crystal & symmetry & functional & magnetic moment per atom [μB/atom] \\
\hline
Cs3NiO4 & I-42m & r2SCAN meta-GGA & 0.00 \\
KPdI4 & Pmmm & r2SCAN+rVV10 & 0.00 \\
Zr2CoAl3 & P63/mmc & r2SCAN meta-GGA & 0.43 \\
U2WC3 & P-3m1 & r2SCAN meta-GGA & 0.00 \\
KHP2O6 & P1 & r2SCAN meta-GGA & 0.00 \\
Co2O(PO4) & P-1 & r2SCAN+U & 0.00 \\
ordered Cs0.75Rb0.25Au & P-3m1 & HSEsol & 0.00 \\
MgAgSb & F-43m & DFT (PBE) & 0.00 \\